DFT results

* SiO2 on Si0.75Ge0.25(001) strained to Si, Si dangling bond (backed by two Si and one Ge, a model of the Pb1 centre) with added F near the interface, 1.0 Å into the Si0.75Ge0.25 from interface 1: r²SCAN (remark: one site in one model; the site was built around H, so may be tight; a lower structure may be missing; not checked against measurements) binding energy of F relative to an interstitial F 8.4 Å into the Si0.75Ge0.25, EF at the VBM of Si0.75Ge0.25 (positive = bound) 2.49 eV, Eb (positive = bound) vs. F_i at 8.4 Å depth in Si0.75Ge0.25, EF = (EV + EC)/2 of Si0.75Ge0.25 2.77 eV, dissociation energy to interstitial F 8.4 Å inside the Si0.75Ge0.25, Fermi level at the bottom of the Si0.75Ge0.25 conduction band 2.59 eV